We ran PBE0-D3(BJ)//ωB97X-D3(BJ) on the gas-phase dissociative ionization e⁻ + ZnEt2(OH2) → ZnEt(OH2) + C2H5⁺ + 2 e⁻ (remark: not checked against measurements) and found that its thermodynamic threshold energy at 0 K is 10.92 eV.

We ran rev-vdW-DF2 on the transition state for diffusion of H into the Si-terminated MnP-type RhSi(011) surface (axes b < a < c, 1.3 H atoms/nm², between its most stable site on the surface and that up to 2.15 Å deep) and found that its frequency ν of the softer of the two H vibrations perpendicular to the diffusion path, host held fixed is 591 cm-1 and its H vibrational frequency (higher of two transverse modes, frozen lattice) is 1683 cm-1.

We ran ωB97M-V//PBE0-D3(BJ) on the gas-phase reaction Mo(MeCp)(CO)2(NO) + H2 → MoH(CO)2(NO) + MeCpH (remark: not checked against measurements) and found that its reaction enthalpy at 298 K is 306.7 kJ mol⁻¹, its ΔGr at 298 K and 1 bar is 284 kJ mol⁻¹, its ΔGr at 500 K and 1 bar is 268 kJ mol⁻¹ and its ΔGr at 700 K and 1 bar is 253 kJ mol⁻¹.

We ran r2SCAN+rVV10 on the band of the rock of CH3 bonded to C (mixed with the C-C stretch of CH2 bonded to C and Si; skeletal bend at Si bonded to C, two Cl and N; the higher in wavenumber of 2 such; one mode per cell) at the reacting site after the step N-H* + Si(nPr)Cl3 → N-Si(nPr)Cl2* + HCl on β-Si3N4(0001) surface terminated with 6.0 NH2 and 6.0 NH per nm² (1.5 nm² per periodic cell) (remark: the product may have lower forms) and found that its contribution of the assigned motion to the band is 35 %.

When gaseous BCl(OtBu) (name: (tert-butoxo)chloroboron) is calculated with ωB97M-V//ωB97X-D3(BJ), the contribution of chlorine 3p atomic orbitals to the molecular orbital holding the excess electron in the dissociated anion is 96 % and the RMS radius of the excess-electron orbital in the fragmented anion is 1.4 angstrom.

When the gas-phase dissociative ionization e⁻ + isoprene → CH3C(CH2)CCH2⁺ + H + 2 e⁻ (parent molecule: 2-methyl-1,3-butadiene) is calculated with r2SCAN-D4//ωB97X-D3(BJ), the thermodynamic threshold energy at 0 K is 11.41 eV.

We ran harmonic transition-state theory on optB88-vdW//rev-vdW-DF2 on O3(ad) → O2(ad) + O(ad) on EtCp/Ru(0001) (EtCp precoverage 1.3 × 10¹⁴ cm⁻²) (slab cell with a surface area of 1.59 nm²) (remark: the same calculation in rev-vdW-DF2 missed its lab check on clean surfaces' barriers; an adsorbed state may be short-lived; only a state on top of the layer, and a chemisorbed one may have been missed; no saddle, as the path falls straight to the products; may be too fast, as any rise to the separated fragments isn't counted; a reactant or product has no intact minimum; further bonds break past the saddle) and found that its log10(k_rev/s⁻¹) at 300 °C, per site at unit coverages is 2.8.

When the reaction Si-O + HF → Si-F + H-O of one molecule with one Si-O bond in Al2SiO5 in the amorphous state (for one 1.57 Å Si–O bond chosen for a low-energy transition state, attacked Si bonded to 4 O, leaving O bonded to 1 Si and 1 Al with a bond angle of 121°) is calculated with r2SCAN+rVV10 (remark: a learned potential made the glass; the attacked bond doesn't fully break), the calculated HOMO–LUMO gap of the transition-state cell at Γ is 4.64 eV and the calculated Γ-point band gap of the product supercell is 4.66 eV.